Relaxed structures from a DFT study of atomic Ni adsorbed on Si-terminated NiSi2(111) precovered with 5.2 CH3 per nm²

They can include metastable forms and reference structures, such as a clean host or a free molecule. Learned potentials proposed many of the starting structures, and made any amorphous part.

A slab (C6H18Ni37Si72), relaxed in rev-vdW-DF2 with the first 54 atoms held:
133
Lattice="11.5344 0 0 -5.7672 9.9891 0 0 0 27.5" pbc="T T F"
Si 0 2.22 6
Si 3.845 2.22 6
Si 7.69 2.22 6
Si -1.922 5.55 6
Si 1.922 5.55 6
Si 5.767 5.55 6
Si -3.845 8.879 6
Si 0 8.879 6
Si 3.845 8.879 6
Ni 1.922 1.11 6.785
Ni 5.767 1.11 6.785
Ni 9.612 1.11 6.785
Ni 0 4.44 6.785
Ni 3.845 4.44 6.785
Ni 7.69 4.44 6.785
Ni -1.922 7.769 6.785
Ni 1.922 7.769 6.785
Ni 5.767 7.769 6.785
Si 0 0 7.57
Si 3.845 0 7.57
Si 7.69 0 7.57
Si -1.922 3.33 7.57
Si 1.922 3.33 7.57
Si 5.767 3.33 7.57
Si -3.845 6.659 7.57
Si 0 6.659 7.57
Si 3.845 6.659 7.57
Si 1.922 1.11 9.139
Si 5.767 1.11 9.139
Si 9.612 1.11 9.139
Si 0 4.44 9.139
Si 3.845 4.44 9.139
Si 7.69 4.44 9.139
Si -1.922 7.769 9.139
Si 1.922 7.769 9.139
Si 5.767 7.769 9.139
Ni 0 0 9.924
Ni 3.845 0 9.924
Ni 7.69 0 9.924
Ni -1.922 3.33 9.924
Ni 1.922 3.33 9.924
Ni 5.767 3.33 9.924
Ni -3.845 6.659 9.924
Ni 0 6.659 9.924
Ni 3.845 6.659 9.924
Si 0 2.22 10.709
Si 3.845 2.22 10.709
Si 7.69 2.22 10.709
Si -1.922 5.55 10.709
Si 1.922 5.55 10.709
Si 5.767 5.55 10.709
Si -3.845 8.879 10.709
Si 0 8.879 10.709
Si 3.845 8.879 10.709
Si -1.892 3.312 12.294
Si 1.96 3.307 12.305
Si 5.791 3.308 12.305
Si -3.811 6.641 12.292
Si 0.031 6.639 12.294
Si 3.876 6.629 12.268
Si -5.726 9.978 12.268
Si -1.891 9.979 12.305
Si 1.938 9.979 12.268
Ni 0.028 2.193 13.047
Ni 7.724 2.192 13.048
Ni 1.962 5.536 13.048
Ni 5.797 5.539 13.045
Ni -3.821 8.862 13.045
Ni 0.041 8.858 13.048
Ni 3.874 8.862 12.963
Ni 3.878 2.201 13.097
Ni -1.889 5.529 13.053
Si 9.645 1.082 13.827
Si 0.04 4.417 13.8
Si 7.715 4.416 13.798
Si -1.891 7.758 13.798
Si 1.964 7.752 13.826
Si 5.793 7.755 13.824
Si 1.949 1.087 13.861
Si 5.807 1.084 13.863
Si 3.882 4.428 13.861
Si 3.897 8.848 15.228
Si 0.048 2.186 15.489
Si 7.743 2.184 15.49
Si -1.866 5.516 15.542
Si 1.983 5.52 15.49
Si 5.825 5.522 15.489
Si 0.058 8.842 15.489
Si -3.792 8.85 15.49
Si 3.901 2.187 15.587
Ni 0.06 4.408 16.044
Ni 7.744 4.404 16.041
Ni -1.869 7.739 16.041
Ni 1.956 1.073 16.134
Ni 5.838 1.062 16.134
Ni 9.662 1.056 16.096
Ni 3.906 4.428 16.134
Ni 1.997 7.745 16.096
Ni 5.805 7.752 16.093
Si -1.868 3.297 16.917
Si -3.792 6.629 16.919
Si 0.056 6.628 16.918
Si 1.96 3.312 16.969
Si 5.841 3.305 16.968
Si 3.9 6.593 16.985
Si -1.872 9.937 16.967
Si -5.687 9.978 16.984
Si 1.946 9.972 16.978
Ni 3.899 8.847 17.431
C 9.67 3.183 18.815
C 0.15 6.693 18.817
C 7.633 6.688 18.816
C 1.97 3.319 18.872
C 5.841 3.297 18.872
C -1.888 9.948 18.871
H -1.079 2.483 19.137
H 6.632 6.36 19.135
H 0.36 7.724 19.137
H 4.203 0.941 19.243
H 6.52 2.518 19.25
H 2.669 2.557 19.246
H 8.704 2.792 19.166
H 4.829 3.095 19.25
H 2.288 4.302 19.249
H 0.972 6.055 19.169
H -3.757 7.72 19.165
H -2.902 9.746 19.247
H 0.97 3.087 19.264
H -1.684 4.165 19.276
H 6.16 4.274 19.258
H -3.145 6.041 19.284
H -0.79 6.357 19.278
H -1.198 9.189 19.265

A slab (C6H18Ni37Si72), relaxed in rev-vdW-DF2 with the first 54 atoms held:
133
Lattice="11.5344 0 0 -5.7672 9.9891 0 0 0 27.5" pbc="T T F"
Si 0 2.22 6
Si 3.845 2.22 6
Si 7.69 2.22 6
Si -1.922 5.55 6
Si 1.922 5.55 6
Si 5.767 5.55 6
Si -3.845 8.879 6
Si 0 8.879 6
Si 3.845 8.879 6
Ni 1.922 1.11 6.785
Ni 5.767 1.11 6.785
Ni 9.612 1.11 6.785
Ni 0 4.44 6.785
Ni 3.845 4.44 6.785
Ni 7.69 4.44 6.785
Ni -1.922 7.769 6.785
Ni 1.922 7.769 6.785
Ni 5.767 7.769 6.785
Si 0 0 7.57
Si 3.845 0 7.57
Si 7.69 0 7.57
Si -1.922 3.33 7.57
Si 1.922 3.33 7.57
Si 5.767 3.33 7.57
Si -3.845 6.659 7.57
Si 0 6.659 7.57
Si 3.845 6.659 7.57
Si 1.922 1.11 9.139
Si 5.767 1.11 9.139
Si 9.612 1.11 9.139
Si 0 4.44 9.139
Si 3.845 4.44 9.139
Si 7.69 4.44 9.139
Si -1.922 7.769 9.139
Si 1.922 7.769 9.139
Si 5.767 7.769 9.139
Ni 0 0 9.924
Ni 3.845 0 9.924
Ni 7.69 0 9.924
Ni -1.922 3.33 9.924
Ni 1.922 3.33 9.924
Ni 5.767 3.33 9.924
Ni -3.845 6.659 9.924
Ni 0 6.659 9.924
Ni 3.845 6.659 9.924
Si 0 2.22 10.709
Si 3.845 2.22 10.709
Si 7.69 2.22 10.709
Si -1.922 5.55 10.709
Si 1.922 5.55 10.709
Si 5.767 5.55 10.709
Si -3.845 8.879 10.709
Si 0 8.879 10.709
Si 3.845 8.879 10.709
Si -1.889 3.312 12.294
Si 1.961 3.308 12.305
Si 5.792 3.308 12.306
Si -3.812 6.639 12.292
Si 0.031 6.642 12.294
Si 3.875 6.63 12.268
Si -5.726 9.977 12.268
Si -1.892 9.979 12.305
Si 1.939 9.98 12.268
Ni 0.031 2.192 13.048
Ni 7.728 2.194 13.048
Ni 1.96 5.538 13.047
Ni 5.794 5.538 13.045
Ni -3.822 8.859 13.045
Ni 0.041 8.862 13.048
Ni 3.874 8.862 12.963
Ni 3.878 2.2 13.098
Ni -1.889 5.53 13.052
Si 9.647 1.083 13.827
Si 0.039 4.417 13.8
Si 7.715 4.418 13.798
Si -1.89 7.758 13.798
Si 1.963 7.754 13.827
Si 5.792 7.754 13.824
Si 1.951 1.084 13.862
Si 5.809 1.088 13.863
Si 3.878 4.428 13.862
Si 3.897 8.85 15.228
Si 0.055 2.183 15.49
Si 7.749 2.187 15.49
Si -1.866 5.516 15.544
Si 1.976 5.525 15.489
Si 5.819 5.519 15.49
Si -3.793 8.843 15.489
Si 0.057 8.85 15.491
Si 3.9 2.188 15.588
Ni 0.058 4.405 16.044
Ni 7.742 4.407 16.041
Ni -1.866 7.74 16.041
Ni 1.962 1.063 16.134
Ni 5.844 1.072 16.135
Ni 9.669 1.057 16.097
Ni 3.894 4.429 16.134
Ni 5.801 7.746 16.094
Ni 1.994 7.753 16.096
Si -1.868 3.297 16.917
Si -3.792 6.628 16.916
Si 0.055 6.629 16.916
Si 1.956 3.307 16.969
Si 5.838 3.311 16.968
Si 3.894 6.595 16.984
Si -1.866 9.937 16.967
Si -5.684 9.974 16.985
Si 1.949 9.977 16.978
Ni 3.899 8.849 17.433
C 9.661 3.18 18.813
C 0.156 6.689 18.813
C 7.634 6.693 18.813
C 1.957 3.296 18.872
C 5.82 3.316 18.871
C -1.862 9.947 18.871
H 8.87 2.486 19.134
H 1.153 6.357 19.136
H -4.116 7.724 19.131
H 3.584 0.941 19.242
H 5.133 2.543 19.243
H -0.911 2.78 19.163
H 2.967 3.079 19.246
H 5.488 4.295 19.248
H 6.808 6.054 19.158
H 0.016 7.724 19.159
H 1.269 2.526 19.251
H 6.824 3.098 19.263
H -2.045 4.163 19.277
H 1.652 4.277 19.262
H -0.608 6.048 19.278
H -2.965 6.356 19.282
H -2.559 9.191 19.258
H -0.852 9.739 19.252

A slab (C6H18Ni37Si72), relaxed in rev-vdW-DF2 with the first 54 atoms held:
133
Lattice="11.5344 0 0 -5.7672 9.9891 0 0 0 27.5" pbc="T T F"
Si 0 2.22 6
Si 3.845 2.22 6
Si 7.69 2.22 6
Si -1.922 5.55 6
Si 1.922 5.55 6
Si 5.767 5.55 6
Si -3.845 8.879 6
Si 0 8.879 6
Si 3.845 8.879 6
Ni 1.922 1.11 6.785
Ni 5.767 1.11 6.785
Ni 9.612 1.11 6.785
Ni 0 4.44 6.785
Ni 3.845 4.44 6.785
Ni 7.69 4.44 6.785
Ni -1.922 7.769 6.785
Ni 1.922 7.769 6.785
Ni 5.767 7.769 6.785
Si 0 0 7.57
Si 3.845 0 7.57
Si 7.69 0 7.57
Si -1.922 3.33 7.57
Si 1.922 3.33 7.57
Si 5.767 3.33 7.57
Si -3.845 6.659 7.57
Si 0 6.659 7.57
Si 3.845 6.659 7.57
Si 1.922 1.11 9.139
Si 5.767 1.11 9.139
Si 9.612 1.11 9.139
Si 0 4.44 9.139
Si 3.845 4.44 9.139
Si 7.69 4.44 9.139
Si -1.922 7.769 9.139
Si 1.922 7.769 9.139
Si 5.767 7.769 9.139
Ni 0 0 9.924
Ni 3.845 0 9.924
Ni 7.69 0 9.924
Ni -1.922 3.33 9.924
Ni 1.922 3.33 9.924
Ni 5.767 3.33 9.924
Ni -3.845 6.659 9.924
Ni 0 6.659 9.924
Ni 3.845 6.659 9.924
Si 0 2.22 10.709
Si 3.845 2.22 10.709
Si 7.69 2.22 10.709
Si -1.922 5.55 10.709
Si 1.922 5.55 10.709
Si 5.767 5.55 10.709
Si -3.845 8.879 10.709
Si 0 8.879 10.709
Si 3.845 8.879 10.709
Si -1.898 3.308 12.305
Si 1.956 3.312 12.294
Si 5.806 3.308 12.305
Si -3.814 6.63 12.268
Si 0.033 6.639 12.292
Si 3.876 6.642 12.294
Si -5.75 9.98 12.268
Si -1.881 9.977 12.268
Si 1.953 9.979 12.305
Ni 0.038 2.194 13.047
Ni 3.876 2.192 13.048
Ni -1.895 5.538 13.045
Ni 5.805 5.538 13.047
Ni -3.816 8.862 12.963
Ni 0.023 8.859 13.045
Ni 3.886 8.862 13.048
Ni 7.723 2.201 13.098
Ni 1.956 5.53 13.052
Si 1.958 1.083 13.827
Si 0.026 4.418 13.798
Si 3.884 4.417 13.8
Si -1.897 7.754 13.823
Si 1.955 7.758 13.798
Si 5.808 7.754 13.827
Si 5.796 1.084 13.863
Si 9.654 1.088 13.863
Si 7.723 4.428 13.861
Si -3.793 8.849 15.228
Si 0.06 2.187 15.489
Si 3.899 2.183 15.49
Si -1.871 5.519 15.49
Si 1.979 5.517 15.544
Si 5.821 5.525 15.489
Si 0.052 8.844 15.489
Si 3.902 8.85 15.491
Si 7.745 2.188 15.588
Ni 0.053 4.407 16.041
Ni 3.903 4.405 16.044
Ni 1.979 7.74 16.041
Ni 1.98 1.057 16.096
Ni 5.806 1.063 16.136
Ni 9.688 1.072 16.135
Ni 7.74 4.43 16.134
Ni -1.889 7.746 16.093
Ni 5.838 7.752 16.097
Si 1.978 3.297 16.916
Si 0.052 6.628 16.916
Si 3.899 6.629 16.917
Si -1.852 3.312 16.968
Si 5.801 3.308 16.969
Si -3.795 6.595 16.984
Si 1.98 9.937 16.968
Si -5.741 9.977 16.977
Si -1.839 9.974 16.985
Ni -3.791 8.848 17.432
C 1.972 3.175 18.813
C -0.062 6.69 18.812
C 3.997 6.693 18.814
C -1.871 3.318 18.871
C 5.806 3.299 18.872
C 1.987 9.945 18.872
H 1.177 2.485 19.132
H 4.992 6.356 19.14
H -0.265 7.723 19.133
H 7.416 0.932 19.246
H 8.985 2.538 19.243
H 2.933 2.767 19.159
H 6.815 3.073 19.244
H -2.214 4.293 19.247
H -0.898 6.061 19.152
H 3.861 7.728 19.157
H 5.111 2.537 19.254
H -0.865 3.112 19.265
H 1.809 4.157 19.28
H 5.513 4.285 19.261
H 3.229 6.056 19.278
H 0.867 6.34 19.285
H 1.305 9.176 19.26
H 3.001 9.754 19.25

A slab (C6H18Ni36Si72), relaxed in rev-vdW-DF2 with the first 54 atoms held:
132
Lattice="11.5344 0 0 -5.7672 9.9891 0 0 0 27.5" pbc="T T F"
Si 0 2.22 6
Si 3.845 2.22 6
Si 7.69 2.22 6
Si -1.922 5.55 6
Si 1.922 5.55 6
Si 5.767 5.55 6
Si -3.845 8.879 6
Si 0 8.879 6
Si 3.845 8.879 6
Ni 1.922 1.11 6.785
Ni 5.767 1.11 6.785
Ni 9.612 1.11 6.785
Ni 0 4.44 6.785
Ni 3.845 4.44 6.785
Ni 7.69 4.44 6.785
Ni -1.922 7.769 6.785
Ni 1.922 7.769 6.785
Ni 5.767 7.769 6.785
Si 0 0 7.57
Si 3.845 0 7.57
Si 7.69 0 7.57
Si -1.922 3.33 7.57
Si 1.922 3.33 7.57
Si 5.767 3.33 7.57
Si -3.845 6.659 7.57
Si 0 6.659 7.57
Si 3.845 6.659 7.57
Si 1.922 1.11 9.139
Si 5.767 1.11 9.139
Si 9.612 1.11 9.139
Si 0 4.44 9.139
Si 3.845 4.44 9.139
Si 7.69 4.44 9.139
Si -1.922 7.769 9.139
Si 1.922 7.769 9.139
Si 5.767 7.769 9.139
Ni 0 0 9.924
Ni 3.845 0 9.924
Ni 7.69 0 9.924
Ni -1.922 3.33 9.924
Ni 1.922 3.33 9.924
Ni 5.767 3.33 9.924
Ni -3.845 6.659 9.924
Ni 0 6.659 9.924
Ni 3.845 6.659 9.924
Si 0 2.22 10.709
Si 3.845 2.22 10.709
Si 7.69 2.22 10.709
Si -1.922 5.55 10.709
Si 1.922 5.55 10.709
Si 5.767 5.55 10.709
Si -3.845 8.879 10.709
Si 0 8.879 10.709
Si 3.845 8.879 10.709
Si -1.891 3.31 12.292
Si 1.954 3.312 12.296
Si 5.796 3.312 12.298
Si -3.814 6.64 12.29
Si 0.032 6.644 12.292
Si 3.875 6.644 12.277
Si -5.738 9.97 12.277
Si -1.893 9.973 12.298
Si 1.952 9.973 12.279
Ni 0.028 2.193 13.039
Ni 7.729 2.196 13.039
Ni -1.888 5.53 13.049
Ni 1.957 5.541 13.038
Ni 5.797 5.54 13.038
Ni -3.822 8.855 13.037
Ni 0.04 8.861 13.039
Ni 3.876 8.861 13.03
Ni 3.876 2.202 13.066
Si 1.953 1.085 13.825
Si 5.805 1.09 13.827
Si 9.647 1.084 13.843
Si 0.041 4.416 13.801
Si 3.878 4.426 13.825
Si 7.716 4.417 13.8
Si -1.889 7.758 13.8
Si 1.961 7.754 13.843
Si 5.793 7.753 13.843
Si 3.899 8.848 15.417
Si 0.051 2.189 15.481
Si 3.9 2.188 15.542
Si 7.753 2.194 15.482
Si -1.866 5.517 15.54
Si 1.968 5.525 15.48
Si 5.824 5.519 15.482
Si -3.79 8.838 15.482
Si 0.054 8.846 15.483
Ni 0.055 4.406 16.045
Ni 7.744 4.41 16.042
Ni -1.865 7.738 16.042
Ni 1.968 1.066 16.082
Ni 5.838 1.077 16.085
Ni 9.67 1.062 16.118
Ni 3.893 4.423 16.083
Ni 5.806 7.743 16.118
Ni 1.99 7.751 16.118
Si -1.867 3.304 16.931
Si 1.967 3.301 16.938
Si 5.828 3.307 16.939
Si -3.785 6.625 16.932
Si 0.051 6.625 16.931
Si 3.895 6.624 16.908
Si -1.865 9.948 16.939
Si -5.708 9.959 16.908
Si 1.973 9.963 16.901
C 9.657 3.21 18.83
C 1.969 3.282 18.841
C 5.803 3.316 18.842
C 0.134 6.672 18.83
C 7.659 6.683 18.831
C -1.861 9.965 18.841
H 3.583 0.957 19.216
H 1.291 2.5 19.213
H 5.126 2.538 19.219
H 8.878 2.503 19.154
H -0.909 2.834 19.188
H 2.981 3.083 19.22
H 6.81 3.112 19.234
H 1.645 4.258 19.229
H 5.461 4.294 19.213
H 6.847 6.03 19.183
H 1.133 6.348 19.157
H -4.104 7.71 19.152
H -0.021 7.702 19.183
H -2.556 9.206 19.228
H -0.85 9.757 19.221
H -2.073 4.193 19.283
H -0.625 6.018 19.285
H -2.93 6.362 19.291
